First-principles data

Formula	Space group	Theory	Result
ordered Na$_{2}$AgSb$_{0.5}$P$_{0.5}$	Amm2, #38	r2SCAN shifted to the HSE06 gap	static refractive index n(0) 3.09; electronic dielectric constant 9.56; 589 nm refractive index 3.42; zero-frequency electronic birefringence Δn(0) 0.726; Δn(589 nm) 1.575; absorption threshold for vertical transitions at α = 1 μm⁻¹ 1.54 eV
cesium cadmium plutonium telluride (CsCdPuTe$_{3}$)	Cmcm, #63	r2SCAN+rVV10 shifted to the HSE06 gap	static refractive index n(0) 2.42; electronic dielectric constant 5.86; 589 nm refractive index 2.68; zero-frequency electronic birefringence Δn(0) 0.164; Δn(589 nm) 0.341; absorption threshold for vertical transitions at α = 1 μm⁻¹ 2.29 eV
C$_{8}$H$_{12}$CuN$_{18}$O$_{6}$	P-1, #2	r2SCAN+rVV10 shifted to the HSE06 gap	static refractive index n(0) 1.66; electronic dielectric constant 2.76; 589 nm refractive index 1.68; zero-frequency electronic birefringence Δn(0) 0.181; Δn(589 nm) 0.189; ν$_{d}$ 55
calcium bismuth sulfide (Ca$_{4}$Bi$_{2}$S)	I4/mmm, #139	r2SCAN shifted to the HSE06 gap + SOC	static refractive index n(0) 3.29; electronic dielectric constant 10.8; 589 nm refractive index 3.61; zero-frequency electronic birefringence Δn(0) 0.265; Δn(589 nm) 0.166; absorption threshold for vertical transitions at α = 1 μm⁻¹ 0.84 eV